First-principles data

Mo(N(CH3)2)4 adsorbed on Si-terminated tetragonal MoSi2(112); rev-vdW-DF2 (remark: this method missed its lab check; some starts fell apart, so it may be short-lived); adsorbate binding energy (negative = attractive): -1.70 eV; formation energy referenced to solid Mo and gas-phase CH4, NH3 and H2: 7.50 eV
aqueous Ge-H hydrolysis of the SiGe model cluster Ge(SiH3)F2-H by H2O, 3 further explicit waters, in pure water, associative path; ωB97M-V/SMD//B3LYP-D4 (remark: this method missed its lab check); G(reactant complex) − G(separated reactants) at 25 °C: 18.4 kJ mol⁻¹; free energy of TS1 (Ge–O formation with H transfer) relative to the isolated reactants at 25 °C: 59.5 kJ mol⁻¹; free energy ΔG of the reaction intermediate referenced to infinitely separated reactants (adduct, 25 °C): 34.1 kJ mol⁻¹; Gibbs free energy of TS2 (Ge–H bond cleavage with H transfer) relative to the separated reactants at 25 °C: 118.9 kJ mol⁻¹; G_rel of the product complex (25 °C, reference: infinitely separated reactants): 0.6 kJ mol⁻¹